DFT results

- In2MnTeO8 in Cmmm, Pb substituting for In, 1 in 4: r2SCAN+rVV10 net spin moment of the cell 7 μB, largest spin moment on one atom 3.337 μB
- Ga4In2Te5Se, As-for-Te substitution (site 3 of 5) in a sheet, 1/15 substitution: HSE06 hybrid DFT (remark: doubtful) net spin moment of the cell 1 μB
- tetragonal silver indium diselenide, Re-for-Ag substitution, 1/10 substitution: r2SCAN meta-GGA (remark: doubtful) net spin moment of the cell 0.250 μB, largest spin moment on one atom 0.115 μB
- β-germanium(IV) nitride in P6_3/m, no. 176, Ag-for-Ge substitution, doped with 5.56% silver: r2SCAN meta-GGA net spin moment of the cell 3 μB, largest spin moment on one atom 0.610 μB
- wolframite indium niobate, Sr-for-Nb substitution, 1/4 substitution: PBEsol+SOC net spin moment of the cell 3 μB, largest spin moment on one atom 0.523 μB, largest orbital moment on one atom, in size 0.002 μB
- KAsS3 in P21, neutral As vacancy, 30-atom cell: r2SCAN+D3(BJ)-ATM net spin moment of the cell 1 μB, largest spin moment on one atom 0.253 μB
- indium disilicate in C2/m, no. 12, Ga-for-Si substitution, 1/8 substitution: WC net spin moment of the cell 1 μB, largest spin moment on one atom 0.260 μB
- Mo2W2S7Te in Pm, no. 6, Fe-for-Mo substitution (next to 5 S and 1 Te), 1/4 substitution: r2SCAN+D3(BJ) net spin moment of the cell 2 μB, largest spin moment on one atom 2.533 μB
- KAuSe2 in P4/mbm, neutral Au vacancy, 32-atom cell: DFT-LDA (remark: doubtful) net spin moment of the cell 0.218 μB, largest spin moment on one atom 0.018 μB
- magnesium orthogermanate in Fd-3m, no. 227, Si-for-O substitution, 1/32 substitution: DFT (PBEsol) net spin moment of the cell 2 μB, largest spin moment on one atom 0.546 μB
- beta-NiUO4, neutral vacancy on the O sublattice (next to 2 Ni and 1 U), 24-site supercell: r2SCAN meta-GGA net spin moment of the cell 9.999 μB, largest spin moment on one atom 1.662 μB
- inverse spinel magnesium indium oxide in Imma, no. 74, Cu-for-Mg substitution, 1/4 substitution: DD-r2SCANH net spin moment of the cell 1 μB, largest spin moment on one atom 0.823 μB
- FeRhCa3O6 in R-3c, no. 167, neutral vacancy on the O sublattice, 44-site supercell: DFT (PBEsol) net spin moment of the cell 20 μB, largest spin moment on one atom 3.741 μB
- In4Se3S in R3m, Sn substituting for In (site 1 of 4), 1 in 16: r2SCAN+rVV10 (remark: doubtful: the moment doesn't fit the electron count, so bands are partly filled on this k-mesh) net spin moment of the cell 0.678 μB, largest spin moment on one atom 0.097 μB
- CoCuBaF6 in C2, no. 5, neutral Cu self-interstitial, 27-site supercell: DFT (PBEsol) net spin moment of the cell 11 μB, largest spin moment on one atom 2.681 μB
- LiNbO3-type magnesium metatitanate in R3c, no. 161, Na-for-Ti substitution, 1/8 substitution: LAK net spin moment of the cell 3 μB, largest spin moment on one atom 0.628 μB